Task: estimate the r²SCAN+rVV10 result for initially bare 4H-SiC(112̄0) slab + 7.5 I nm⁻² (simulation cell with a 1.07 nm² cross-section parallel to the surface) (remark: from a provisional projection).
Answer: back-bond strength as mean ICOHP before modification, C–Si bonds that stay intact at surface C bonding to 1 added I -8.53 eV and mean ICOHP of remaining carbon–silicon back bonds after the modification at surface C attached to 1 added I -7.13 eV